Relaxed structures from a DFT study of these cases:
- Sn on Ga's site with added F near the interface of amorphous HfO2 on amorphous InGaZnO4
- Sn on Ga's site near the interface of amorphous HfO2 on amorphous InGaZnO4

They can include metastable forms and reference structures, such as a clean host or a free molecule. Learned potentials proposed many of the starting structures, and made any amorphous part.

A periodic cell (FGa19Hf40In20O160SnZn20), relaxed in r2SCAN:
261
Lattice="11 0 0 0 11 0 0 0 26.3517" pbc="T T T"
O 7.881 1.049 0.036
O 6.051 8.428 0.089
In 1.713 9.335 0.236
O 4.362 5.728 0.424
O 5.162 0.115 0.46
Ga 0.871 4.356 0.715
O 3.43 8.291 0.659
In 9.522 2.193 0.874
O 10.384 5.623 0.901
Zn 5.197 2.058 0.972
O 0.213 7.988 1.109
O 7.634 9.808 1.517
O 7.187 5.495 1.593
Zn 6.979 7.561 1.605
In 4.824 9.596 1.821
O 0.723 10.327 1.84
In 1.867 1.061 1.908
In 9.692 9.576 1.866
Zn 7.234 0.643 2.004
O 0.746 2.864 1.988
O 1.834 5.385 1.987
O 3.639 2.178 2.191
O 6.637 2.515 2.246
Ga 8.963 5.539 2.246
In 3.622 6.624 2.203
O 8.807 7.485 2.279
Ga 0.632 6.785 2.464
O 9.226 3.694 2.613
O 9.213 0.927 2.673
Zn 6.157 4.299 2.754
O 5.331 7.763 2.76
O 3.182 10.465 2.833
Zn 2.933 3.804 2.889
O 1.966 7.841 3.132
O 4.496 4.899 3.429
O 5.83 10.969 3.353
Ga 1.598 9.625 3.595
Zn 4.194 0.978 3.714
O 10.444 5.962 3.655
Zn 8.116 2.465 3.754
In 0.077 3.866 3.793
O 10.367 9.322 3.927
O 1.224 0.639 4.106
O 7.618 5.825 4.325
In 9.108 7.619 4.491
In 10.2 0.414 4.61
O 1.973 4.017 4.584
O 7.281 8.689 4.564
In 5.826 7.151 4.728
Ga 6.845 10.403 4.755
O 3.698 6.824 4.941
O 6.78 3.085 5.035
O 10.177 2.687 5.226
O 8.207 0.593 5.273
O 3.727 1.763 5.411
O 2.134 9.448 5.448
In 3.615 4.803 5.564
Ga 7.189 4.703 5.745
In 2.033 0.663 6.106
Zn 5.44 2.072 6.091
Ga 3.069 8.008 6.145
O 5.981 0.001 6.294
O 5.576 5.449 6.274
O 10.045 7.603 6.414
F 7.54 7.15 6.508
O 0.024 10.781 6.521
O 4.856 8.37 6.757
Zn 0.497 8.857 6.78
Ga 10.546 3.147 6.979
Ga 7.745 0.881 7.098
O 8.178 4.702 7.329
O 1.882 7.498 7.443
O 10.823 4.895 7.536
Ga 4.916 10.062 7.471
O 0.966 2.024 7.603
O 3.146 4.564 7.601
Sn 9.241 6.366 7.712
Zn 5.774 6.828 7.705
O 3.193 10.71 7.702
O 6.446 2.112 7.751
O 9.171 2.12 7.781
Zn 1.578 5.67 8.039
O 8.507 10.512 8.095
In 10.425 0.43 8.452
O 7.56 7.078 8.892
O 0.599 9.575 8.89
In 7.776 3.37 8.964
O 5.802 10.325 9.039
Zn 2.019 2.354 9.136
Ga 4.148 4.566 9.242
O 4.67 6.434 9.246
Ga 2.398 10.016 9.244
In 7.594 9.15 9.335
Zn 5.505 1.347 9.43
O 10.309 6.79 9.437
O 3.937 2.699 9.52
O 3.647 8.892 9.979
O 6.124 4.408 10.067
O 2.459 5.432 10.121
Ga 10.93 8.453 10.209
O 2.149 0.497 10.254
O 7.186 1.884 10.329
O 10.118 0.967 10.429
O 9.077 3.996 10.543
Ga 3.196 7.148 10.537
In 6.371 6.478 10.673
O 9.268 9.114 10.713
Ga 9.678 5.714 10.833
O 1.355 2.794 10.935
O 1.44 7.917 11.126
O 6.46 8.664 11.065
Ga 4.931 9.794 11.088
O 5.021 0.626 11.243
In 8.368 0.591 11.396
In 3.387 1.835 11.536
Zn 0.681 0.616 11.561
Zn 6.736 3.264 11.739
Ga 1.75 4.429 11.65
O 8.238 6.416 11.719
O 0.051 5.224 11.93
O 4.546 6.719 11.893
O 3.523 3.895 12.147
In 9.892 3.21 12.408
O 0.295 9.927 12.54
In 8.617 8.437 12.658
O 4.255 9.397 12.779
O 7.975 2.146 12.894
Ga 4.463 5.209 12.915
Ga 1.106 8.313 12.998
O 7.948 10.465 13.037
O 6.197 4.514 13.144
O 10.825 1.552 13.187
O 2.666 0.997 13.302
O 10.433 7.482 13.4
O 2.049 6.665 13.473
Zn 5.542 8.253 13.505
O 1.233 3.911 13.595
Zn 7.794 5.752 13.723
O 7.219 7.59 13.887
O 9.438 4.564 13.98
Zn 10.396 10.717 13.987
Hf 0.258 5.696 14.148
Zn 3.318 10.317 14.152
Hf 1.483 2.125 14.459
Hf 7.452 0.935 14.622
O 4.284 5.5 14.74
O 1.882 8.85 14.737
O 5.685 2.235 15.056
Hf 3.016 7.115 15.287
O 4.723 8.211 15.329
Hf 5.697 4.21 15.402
O 9.034 10.869 15.35
O 0.719 0.308 15.51
O 8.464 2.331 15.723
O 7.378 5.164 15.655
O 6.129 10.812 15.732
O 2.925 2.62 15.835
O 1.671 5.628 15.849
O 0.133 2.786 15.92
O 10.216 5.997 15.915
O 3.384 10.726 16.052
Hf 9.214 4.243 16.194
Hf 4.553 1.254 16.52
Hf 10.04 1.154 16.568
Hf 1.325 9.721 16.719
Hf 5.863 9.025 16.782
O 7.534 8.023 16.921
O 2.414 7.844 17.139
O 10.821 8.247 17.121
O 5.411 4.266 17.334
Hf 1.791 3.352 17.47
Hf 0.61 6.399 17.454
O 10.901 4.322 17.654
O 10.506 10.592 17.805
O 5.104 7.389 17.908
O 5.872 1.46 18.032
O 8.323 4.604 17.954
Hf 9.055 8.739 18.13
Hf 6.762 6.093 18.154
O 9.351 1.967 18.29
O 3.49 2.273 18.254
O 2.273 10.257 18.341
O 5.118 9.909 18.521
O 7.971 10.386 18.535
O 1.048 1.965 18.629
O 2.127 5.137 18.559
Hf 3.559 8.488 19.01
Hf 5.229 3.206 19.152
O 8.131 7.175 19.197
Hf 9.838 3.765 19.303
O 10.597 6.124 19.314
Hf 9.685 0.402 19.631
Hf 6.322 0.242 19.74
Hf 2.573 0.837 19.672
O 5.857 5.279 19.7
O 1.673 7.766 19.68
O 9.991 8.949 19.96
O 6.857 2.496 20.155
O 4.571 1.268 20.362
Hf 1.393 5.76 20.377
O 8.644 4.768 20.533
O 0.532 0.163 20.597
O 4.272 7.584 20.65
O 3.009 9.918 20.604
O 9.71 2.183 20.749
O 0.432 4.026 20.716
O 4.168 3.827 20.782
O 8.118 0.16 20.901
Hf 9.268 6.679 20.913
Hf 0.807 9.12 21.03
O 2.277 1.993 21.366
O 5.991 9.92 21.435
Hf 4.674 5.716 21.59
Hf 7.528 3.544 21.728
O 0.168 7.023 21.744
O 7.911 7.824 21.843
Hf 0.39 2.226 21.867
O 2.553 5.934 21.986
Hf 4.124 2.331 22.316
O 6.516 5.205 22.281
Hf 4.188 9.226 22.251
Hf 7.909 9.774 22.378
O 2.085 8.691 22.594
O 10.079 9.554 22.555
O 4.033 0.225 22.829
O 8.966 5.647 22.848
O 6.157 2.414 22.858
O 5.093 7.393 23.081
O 8.707 2.9 23.239
O 4.152 4.288 23.203
O 0.616 0.812 23.444
O 0.405 3.396 23.507
Hf 7.249 6.73 23.549
Hf 1.528 6.971 23.453
O 8.514 0.119 23.99
O 7.265 8.761 24.099
O 3.25 2.116 24.28
Hf 9.699 4.419 24.327
Hf 10.398 10.419 24.363
O 3.956 9.269 24.497
O 6.115 0.301 24.557
Hf 7.305 1.987 24.56
O 0.094 6.023 24.599
O 2.953 6.345 24.688
Hf 4.115 0.242 24.862
O 5.883 5.848 24.869
O 0.609 8.63 24.875
Hf 1.2 2.068 24.999
Hf 4 4.363 25.173
O 8.487 6.34 25.245
Hf 4.577 7.428 25.318
O 8.255 3.586 25.599
O 5.566 3.07 25.692
Hf 7.275 10.023 25.771
O 10.774 0.824 25.904
O 10.75 3.364 25.915
Hf 10.148 7.274 25.868
O 9.298 9.253 25.889
O 2.263 3.691 26.01
O 2.366 0.396 26.102
Zn 6.891 4.844 26.179

A periodic cell (FGa19Hf40In20O160SnZn20), relaxed in r2SCAN:
261
Lattice="11 0 0 0 11 0 0 0 26.3517" pbc="T T T"
O 7.87 1.054 0.046
O 6.028 8.412 0.095
In 1.704 9.327 0.235
O 4.37 5.712 0.421
O 5.162 0.105 0.466
Ga 0.854 4.342 0.7
O 3.421 8.281 0.658
O 10.344 5.574 0.788
In 9.524 2.155 0.881
Zn 5.182 2.044 0.981
O 0.187 7.96 1.115
Zn 6.913 7.446 1.544
O 7.601 9.805 1.524
O 7.146 5.406 1.645
In 4.837 9.581 1.817
In 9.672 9.587 1.831
In 1.863 1.059 1.908
O 0.732 10.302 1.858
Zn 7.223 0.618 2.049
O 0.733 2.858 1.982
O 1.816 5.388 1.965
Ga 8.98 5.488 2.122
O 3.628 2.185 2.212
In 3.611 6.614 2.164
O 8.735 7.443 2.205
O 6.571 2.446 2.326
Ga 0.647 6.796 2.48
O 9.188 3.654 2.591
O 9.21 0.9 2.667
O 5.324 7.756 2.777
O 3.197 10.473 2.827
Zn 2.921 3.805 2.921
Zn 6.128 4.234 2.876
O 1.976 7.852 3.131
O 5.833 10.875 3.414
O 4.467 4.942 3.483
O 10.398 5.911 3.526
Ga 1.637 9.644 3.587
Zn 4.218 0.963 3.721
Zn 8.098 2.45 3.793
In 0.045 3.854 3.777
O 10.214 9.321 3.898
O 1.19 0.623 4.105
In 9.013 7.59 4.367
O 7.535 5.975 4.491
In 10.157 0.391 4.604
O 1.934 4.039 4.587
In 5.689 7.181 4.756
Ga 6.811 10.381 4.869
O 6.713 3.204 4.996
O 3.588 6.855 5.028
O 7.225 8.634 5.025
O 10.17 2.692 5.228
O 8.15 0.664 5.272
O 3.676 1.761 5.39
O 2.057 9.469 5.449
In 3.547 4.841 5.603
Ga 7.153 4.759 5.821
In 1.973 0.646 6.119
Zn 5.36 2.144 6.091
O 10.09 7.274 6.104
Ga 2.943 8.049 6.224
O 5.931 0.097 6.341
O 5.559 5.567 6.326
O 10.914 10.761 6.524
Zn 0.276 8.816 6.731
O 4.738 8.447 6.79
Ga 10.583 3.178 6.976
Ga 7.709 1.061 7.094
O 8.2 4.846 7.334
O 1.72 7.535 7.484
Ga 4.864 10.14 7.502
O 0.955 2.001 7.62
O 3.149 4.596 7.632
O 10.874 4.885 7.602
O 6.404 2.291 7.709
Sn 9.386 6.44 7.733
Zn 5.601 6.922 7.731
O 3.141 10.766 7.721
O 9.162 2.25 7.769
F 9.522 8.587 8.098
Zn 1.587 5.691 8.162
O 8.348 10.849 8.297
In 10.372 0.469 8.476
O 7.419 7.153 8.565
In 7.774 3.476 8.957
O 0.623 9.714 8.974
O 5.753 10.375 9.065
Zn 2.008 2.335 9.177
In 7.642 9.168 9.23
Ga 4.146 4.581 9.283
O 4.577 6.479 9.279
Ga 2.399 10.069 9.296
Zn 5.507 1.399 9.43
O 3.932 2.715 9.535
O 10.347 6.704 9.516
O 6.098 4.49 10.031
O 3.638 8.924 9.999
Ga 10.886 8.474 10.131
O 2.432 5.445 10.153
O 2.211 0.54 10.333
O 7.165 1.981 10.303
O 10.1 1.041 10.469
O 9.009 4.011 10.612
In 6.345 6.553 10.601
Ga 3.156 7.187 10.58
O 9.25 9.14 10.718
Ga 9.666 5.702 10.905
O 1.34 2.806 10.963
O 6.487 8.681 10.979
O 1.4 7.936 11.102
Ga 4.967 9.835 11.05
In 8.298 0.603 11.331
O 5.091 0.665 11.282
Zn 0.674 0.633 11.562
In 3.436 1.849 11.577
Zn 6.777 3.319 11.734
Ga 1.752 4.429 11.682
O 8.193 6.464 11.662
O 4.55 6.755 11.906
O 0.039 5.191 11.975
O 3.547 3.918 12.132
In 9.887 3.175 12.409
In 8.6 8.469 12.63
O 0.3 9.951 12.55
O 4.291 9.432 12.753
O 7.973 2.144 12.882
Ga 4.486 5.231 12.904
Ga 1.075 8.32 12.975
O 7.909 10.489 13.004
O 6.211 4.529 13.148
O 10.848 1.562 13.221
O 2.711 1.023 13.344
O 10.41 7.479 13.383
O 2.034 6.681 13.455
Zn 5.537 8.253 13.483
O 1.272 3.928 13.626
Zn 7.791 5.775 13.726
O 7.222 7.607 13.874
O 9.422 4.566 13.979
Zn 10.392 10.727 13.985
Hf 0.248 5.7 14.146
Zn 3.335 10.312 14.143
Hf 1.492 2.132 14.471
Hf 7.44 0.94 14.596
O 4.277 5.506 14.731
O 1.878 8.858 14.727
O 5.678 2.242 15.052
Hf 3.007 7.126 15.27
O 4.72 8.216 15.312
O 9.021 10.871 15.33
Hf 5.686 4.215 15.399
O 0.715 0.31 15.523
O 8.46 2.335 15.708
O 7.364 5.179 15.667
O 6.124 10.82 15.731
O 1.664 5.65 15.841
O 2.929 2.626 15.861
O 0.136 2.783 15.937
O 10.205 6.001 15.914
O 3.388 10.72 16.054
Hf 9.202 4.245 16.188
Hf 4.55 1.256 16.52
Hf 10.027 1.152 16.557
Hf 1.328 9.725 16.712
Hf 5.852 9.033 16.768
O 7.527 8.036 16.916
O 2.417 7.853 17.133
O 10.817 8.254 17.118
O 5.4 4.265 17.332
Hf 0.603 6.405 17.445
Hf 1.782 3.349 17.483
O 10.895 4.33 17.653
O 10.487 10.596 17.807
O 5.097 7.395 17.899
O 5.869 1.464 18.038
O 8.314 4.603 17.953
Hf 6.753 6.097 18.139
Hf 9.049 8.746 18.124
O 9.344 1.973 18.283
O 3.483 2.268 18.27
O 2.264 10.264 18.344
O 5.113 9.912 18.519
O 7.965 10.392 18.541
O 2.121 5.141 18.557
O 1.038 1.975 18.658
Hf 3.554 8.493 19.001
Hf 5.227 3.209 19.151
O 8.121 7.178 19.189
Hf 9.827 3.77 19.294
O 10.59 6.129 19.311
Hf 9.674 0.412 19.627
Hf 6.315 0.243 19.738
Hf 2.566 0.841 19.676
O 5.843 5.287 19.69
O 1.668 7.769 19.677
O 9.981 8.934 19.962
O 6.851 2.507 20.166
O 4.569 1.268 20.373
Hf 1.383 5.762 20.369
O 8.635 4.777 20.527
O 0.516 0.161 20.601
O 4.268 7.589 20.645
O 3.001 9.919 20.605
O 9.697 2.193 20.747
O 0.423 4.031 20.719
O 4.158 3.827 20.777
O 8.111 0.16 20.907
Hf 9.257 6.687 20.901
Hf 0.796 9.119 21.022
O 2.269 1.99 21.379
O 5.982 9.918 21.437
Hf 4.669 5.715 21.571
Hf 7.538 3.551 21.734
O 0.158 7.023 21.741
Hf 0.378 2.237 21.864
O 7.902 7.821 21.85
O 2.547 5.935 21.979
Hf 4.178 9.226 22.244
Hf 4.123 2.331 22.31
O 6.502 5.206 22.274
Hf 7.895 9.772 22.38
O 2.072 8.692 22.594
O 10.062 9.546 22.561
O 4.024 0.225 22.832
O 8.943 5.624 22.85
O 6.159 2.424 22.872
O 5.073 7.389 23.083
O 8.722 2.885 23.241
O 4.14 4.285 23.195
O 0.598 0.81 23.445
Hf 1.522 6.965 23.436
O 0.407 3.397 23.511
Hf 7.24 6.723 23.55
O 8.502 0.121 23.998
O 7.242 8.766 24.105
O 3.251 2.12 24.287
Hf 9.689 4.418 24.336
Hf 10.387 10.414 24.36
O 3.946 9.268 24.499
O 6.106 0.308 24.565
Hf 7.317 1.98 24.555
O 0.079 6.031 24.569
O 2.936 6.333 24.696
Hf 4.109 0.242 24.86
O 5.875 5.841 24.868
O 0.599 8.636 24.879
Hf 1.191 2.052 24.995
Hf 3.975 4.35 25.157
O 8.466 6.373 25.239
Hf 4.565 7.42 25.292
O 8.223 3.605 25.585
O 5.543 3.075 25.72
Hf 10.137 7.277 25.847
Hf 7.255 10.025 25.78
O 10.785 0.788 25.921
O 10.733 3.318 25.908
O 9.285 9.264 25.901
O 2.243 3.686 26.003
O 2.368 0.393 26.113
Zn 6.798 4.782 26.211

A periodic cell (FGa19Hf40In20O160SnZn20), relaxed in r2SCAN:
261
Lattice="11 0 0 0 11 0 0 0 26.3517" pbc="T T T"
O 7.898 1.137 0.058
O 6.022 8.468 0.066
In 1.68 9.366 0.249
O 4.335 5.756 0.382
O 5.188 0.159 0.48
O 3.402 8.323 0.642
Ga 0.805 4.347 0.687
O 10.325 5.586 0.763
In 9.618 2.084 0.94
Zn 5.212 2.104 1.017
O 0.166 7.987 1.126
O 7.171 5.411 1.426
Zn 6.882 7.395 1.448
O 7.634 9.858 1.508
In 4.863 9.605 1.8
In 1.891 1.061 1.938
In 9.669 9.546 1.879
O 0.743 10.301 1.932
O 0.7 2.838 1.968
O 1.779 5.394 1.953
Zn 7.241 0.664 2.079
Ga 8.937 5.482 2.078
In 3.58 6.623 2.12
O 3.621 2.207 2.211
O 8.695 7.438 2.175
O 6.498 2.46 2.494
Ga 0.644 6.826 2.482
O 9.19 3.663 2.571
O 9.229 0.897 2.723
O 5.3 7.748 2.693
Zn 6.228 4.368 2.838
O 3.257 10.518 2.849
Zn 2.899 3.832 2.889
O 1.995 7.863 3.132
O 4.454 4.921 3.415
O 5.877 10.847 3.409
O 10.402 5.945 3.517
Ga 1.752 9.66 3.613
Zn 4.345 1.052 3.703
Zn 8.127 2.488 3.836
In 0.028 3.877 3.781
O 7.252 5.663 4.032
O 10.132 9.231 3.974
O 1.231 0.61 4.14
In 8.931 7.503 4.329
In 10.185 0.336 4.633
O 1.923 4.008 4.58
In 5.657 6.996 4.609
Ga 6.814 10.256 4.86
O 3.584 6.738 5.003
O 7.146 8.48 4.966
O 10.176 2.663 5.215
O 8.193 0.468 5.307
O 7.039 3.106 5.304
O 3.792 1.9 5.388
O 2.155 9.458 5.469
In 3.627 4.704 5.569
Ga 7.408 4.854 5.792
O 8.899 6.13 5.859
In 2.061 0.768 6.11
Zn 5.512 2.158 6.113
Ga 3.003 7.963 6.173
O 5.913 0.012 6.299
O 5.69 5.545 6.255
O 0.043 10.832 6.549
O 4.718 8.388 6.83
Zn 0.586 8.992 6.895
Ga 10.55 3.137 6.967
Ga 7.733 0.928 7.085
F 9.797 8.175 7.245
O 1.717 7.436 7.376
Ga 4.854 10.091 7.483
O 0.994 2.062 7.6
O 3.215 4.568 7.611
O 10.849 4.851 7.608
O 7.992 4.714 7.668
Zn 5.654 6.857 7.678
O 3.143 10.78 7.73
O 6.407 2.059 7.831
O 9.178 2.134 7.779
Sn 9.265 6.258 7.78
Zn 1.612 5.61 8.093
O 8.463 10.615 8.161
In 10.397 0.447 8.48
O 7.443 7.194 8.592
O 0.608 9.605 8.944
In 7.752 3.285 9.061
O 5.741 10.303 9.06
Zn 1.976 2.358 9.188
Ga 4.174 4.54 9.293
O 4.619 6.438 9.257
In 7.575 9.166 9.275
Ga 2.394 10.062 9.294
Zn 5.462 1.314 9.461
O 10.249 6.725 9.509
O 3.897 2.685 9.561
O 3.606 8.886 9.99
O 2.435 5.414 10.126
O 6.042 4.405 10.153
Ga 10.895 8.42 10.193
O 2.127 0.523 10.308
O 7.129 1.85 10.41
O 10.103 0.98 10.457
In 6.34 6.498 10.594
Ga 3.164 7.139 10.561
O 9.004 3.94 10.691
O 9.239 9.103 10.682
Ga 9.638 5.656 10.902
O 1.306 2.801 10.973
O 6.462 8.646 11.032
O 1.403 7.892 11.126
Ga 4.926 9.773 11.075
O 4.982 0.6 11.269
In 8.36 0.563 11.418
Zn 0.656 0.596 11.599
In 3.377 1.84 11.572
Ga 1.723 4.43 11.675
O 8.173 6.426 11.669
Zn 6.752 3.265 11.798
O 4.533 6.714 11.895
O 0.039 5.227 11.968
O 3.483 3.896 12.192
In 9.897 3.171 12.48
O 0.25 9.901 12.546
In 8.58 8.42 12.625
O 4.245 9.372 12.768
O 7.964 2.11 12.939
Ga 4.467 5.205 12.914
Ga 1.067 8.292 12.996
O 7.933 10.435 13.052
O 10.806 1.504 13.23
O 6.185 4.498 13.193
O 2.652 0.979 13.321
O 10.391 7.464 13.4
O 2.019 6.649 13.473
Zn 5.52 8.22 13.496
O 1.171 3.88 13.624
Zn 7.763 5.751 13.746
O 7.203 7.579 13.886
O 9.395 4.569 13.998
Zn 10.356 10.67 14.009
Zn 3.317 10.292 14.147
Hf 0.232 5.689 14.161
Hf 1.471 2.095 14.485
Hf 7.431 0.926 14.638
O 4.264 5.499 14.742
O 1.861 8.838 14.728
O 5.664 2.228 15.077
Hf 2.997 7.11 15.283
O 4.705 8.207 15.324
Hf 5.668 4.205 15.415
O 9.001 10.848 15.374
O 0.697 0.292 15.515
O 8.447 2.326 15.727
O 7.345 5.171 15.695
O 6.095 10.807 15.742
O 2.915 2.612 15.848
O 0.121 2.771 15.941
O 1.653 5.626 15.851
O 10.192 5.995 15.927
O 3.356 10.717 16.047
Hf 9.191 4.237 16.207
Hf 4.537 1.238 16.535
Hf 10.018 1.144 16.569
Hf 1.323 9.721 16.72
Hf 5.849 9.017 16.776
O 7.524 8.022 16.911
O 2.406 7.846 17.137
O 10.81 8.25 17.112
O 5.378 4.275 17.346
Hf 1.779 3.352 17.478
Hf 0.595 6.403 17.451
O 10.89 4.324 17.656
O 10.501 10.59 17.809
O 5.095 7.394 17.907
O 5.871 1.474 18.039
O 8.307 4.589 17.965
Hf 6.752 6.088 18.135
Hf 9.042 8.742 18.117
O 9.332 1.961 18.279
O 3.478 2.266 18.261
O 2.262 10.27 18.346
O 5.106 9.925 18.507
O 7.959 10.387 18.531
O 2.116 5.138 18.559
O 1.035 1.985 18.659
Hf 3.554 8.5 19.006
Hf 5.221 3.216 19.158
O 8.122 7.176 19.183
Hf 9.835 3.751 19.298
O 10.593 6.14 19.307
Hf 9.686 0.397 19.627
Hf 6.32 0.255 19.732
Hf 2.565 0.849 19.682
O 5.848 5.29 19.694
O 1.67 7.776 19.677
O 9.976 8.954 19.955
O 6.852 2.529 20.17
O 4.571 1.287 20.371
Hf 1.381 5.764 20.37
O 8.646 4.777 20.513
O 0.531 0.159 20.601
O 4.269 7.599 20.639
O 3.011 9.935 20.603
O 9.738 2.171 20.709
O 0.415 4.042 20.735
O 4.147 3.844 20.775
O 8.111 0.175 20.896
Hf 9.254 6.688 20.894
Hf 0.798 9.124 21.014
O 2.27 1.997 21.385
O 5.984 9.934 21.424
Hf 4.658 5.736 21.57
Hf 7.525 3.593 21.73
O 0.151 7.035 21.732
O 7.907 7.839 21.837
Hf 0.377 2.235 21.873
O 2.541 5.956 21.975
Hf 4.124 2.353 22.316
O 6.49 5.244 22.271
Hf 4.179 9.263 22.25
Hf 7.899 9.782 22.368
O 2.068 8.718 22.589
O 10.066 9.554 22.555
O 4.053 0.263 22.84
O 8.925 5.625 22.828
O 6.175 2.457 22.883
O 8.801 2.849 23.128
O 5.056 7.44 23.071
O 4.13 4.3 23.193
Hf 1.51 6.992 23.429
O 0.602 0.817 23.455
O 0.449 3.405 23.514
Hf 7.229 6.764 23.546
O 8.527 0.147 23.995
O 7.235 8.815 24.085
O 3.241 2.136 24.295
Hf 9.719 4.408 24.263
Hf 10.405 10.403 24.358
Hf 7.399 1.962 24.49
O 0.068 6.039 24.547
O 3.941 9.318 24.494
O 6.13 0.338 24.573
O 2.92 6.366 24.677
O 5.843 5.898 24.832
Hf 4.135 0.281 24.881
O 0.609 8.641 24.88
Hf 1.2 2.05 25.007
Hf 3.935 4.38 25.157
O 8.449 6.479 25.204
Hf 4.543 7.462 25.276
O 8.181 3.665 25.387
O 5.484 3.121 25.751
Hf 10.13 7.284 25.834
Hf 7.28 10.058 25.785
O 10.826 0.748 25.942
O 10.687 3.294 25.896
O 9.294 9.28 25.885
O 2.204 3.712 25.997
O 2.389 0.412 26.139
Zn 6.754 4.741 26.078
